DFT results

Q: What does r²SCAN give for YZr3 (Pmmn)?
A: The second-order elastic constant C11 is 147 GPa, the second-order elastic constant C12 is 47.9 GPa, the second-order elastic constant C13 is 46.9 GPa, the second-order elastic constant C22 is 139 GPa, the second-order elastic constant C23 is 44.3 GPa and the second-order elastic constant C33 is 127 GPa.

Q: What does r²SCAN+U give for La₂CuCoO₆ (R3̄, no. 148)?
A: The μ_0M is 0.20 T.

Q: What does r²SCAN+U give for BaMn4O8 (I4/m)?
A: The Bader partial charge averaged over Ba sites is 1.60 e, the Bader partial charge averaged over Mn sites is 1.92 e and the Bader partial charge averaged over O sites is -1.16 e.

Q: What does HSE give for Rb₃Na₃MgBr₈ (R3̄m, no. 166)?
A: The calculated energy gap is 5.26 eV.

Q: What does HSE give for 4H-BaRuO₃ (P6₃/mmc, no. 194)?
A: The calculated energy gap is 0.53 eV.

Task: estimate the r²SCAN result for NiPaU₂S₅ (Cmc2₁, no. 36).
Answer: first-neighbor distance r(Ni–S) 2.21 Å, first-neighbor distance r(Pa–S) 2.67 Å and first-neighbor distance r(U–S) 2.78 Å

Q: What does HSE give for GdDyH2I4 (P-6m2) (remark: 4f levels left out)?
A: The calculated energy gap is 3.67 eV.

Task: estimate the r²SCAN with spin–orbit coupling result for YAgF₄ (I4₁/amd, no. 141).
Answer: spin splitting ΔE_VB 0.00 meV, spin-splitting coefficient α_VB 0.00 eV Å, conduction-band spin splitting Δ_c 0.00 meV and conduction-band spin-splitting constant α 0.00 eV Å

Task: estimate the r²SCAN result for Rh6Al2B (Fm-3m).
Answer: enthalpy of formation -0.56 eV/atom

Q: What does r²SCAN give for La₂RhGe₆ (P3̄m1, no. 164)?
A: The 5d-projected local density of states at the Fermi level per eV per lanthanum atom is 0.24, the 4f-projected local density of states at the Fermi level per eV per lanthanum atom is 0.11, the 4d-projected local density of states at the Fermi level per eV per rhodium atom is 0.28, the 4s-projected local density of states at the Fermi level per eV per germanium atom is 0.045 and the 4p-projected local density of states at the Fermi level per eV per germanium atom is 0.22.

Task: estimate the r²SCAN result for Ni₃AlGe (P1̄, no. 2).
Answer: bulk resistivity times mean free path along the axis where the product is largest 24.2 ×10⁻¹⁶ Ω m²

Task: estimate the r²SCAN result for Gd₂Sc₂Si₂C (I4/mmm, no. 139).
Answer: bulk resistivity times mean free path along the axis where the product is largest 187 ×10⁻¹⁶ Ω m²